Simulation summary

H3PO4-promoted Si–O bond cleavage by water in the hafnium silicate cluster SiF3-OHf(OH)3 in aqueous solution, microsolvated by 3 extra waters, 1 mol/L etchant, associative route by ωB97M-V/SMD//B3LYP-D4 (remark: this method missed its lab check; the change with temperature is unreliable; the metal has fewer neighbors than in many solids, so may react far more easily than its film; the metal may hold too few waters; forms with a further bridge, which can be much lower, were left out) -> effective activation Gibbs energy at 80 °C (maximum rise above the lowest preceding minimum, reactants and off-path minima included) 53.2 kJ/mol, common logarithm of the transition-state theory (TST) rate per bond per second in 1 molar etchant at 80 °C 5.0, effective activation Gibbs energy at 160 °C (maximum rise above the lowest preceding minimum, reactants and off-path minima included) 55.8 kJ/mol, common logarithm of the transition-state theory (TST) rate per bond per second in 1 molar etchant at 160 °C 6.2
bare Ti(0001), ordered monolayer of the carboxylic acid C7H6O2 (R-COOH → RCOO* + ½ H2, R = phenyl), 3.85 molecules per nm², 2 per cell by rev-vdW-DF2 (remark: this kind of calculation missed its lab check; r2SCAN+rVV10's magnetism here may be an artefact; such tilts were far too large; a carboxylate has bent over, and binds through its carbon too; without spin, though the layer may be magnetic) -> average cant angle of the tails, measured from the surface normal 14.5 °
the reaction HCOOH* → HCOO* + H* on Mo(110) precovered with 3.6 PF3 per nm², 1.12 nm² cell by harmonic transition-state theory on rev-vdW-DF2 (remark: this method missed its lab check on clean surfaces' barriers; any barrier to entering the layer is left out) -> log10 of the reactive sticking coefficient at 300 °C, neglecting site blocking by the layer 0.0
monoclinic zirconia [P2_1/c], Ga incorporated on the Zr sublattice adjacent to N incorporated on the O sublattice, charge +1, spin 1/2, on the O site with 3 Zr at a mean 2.09 Å, about C1 symmetry, nucleus: Zr with 7 O at 2.01 to 2.38 Å and 1 N at 2.95 Å, 2.95 Å from the atom with the most spin by HSE06 (remark: this charge is never the stable one; the isotropic part is numerically unsure by about 3 MHz; the isotropic part lacks core polarization) -> a_iso(⁹¹Zr) -4.46 MHz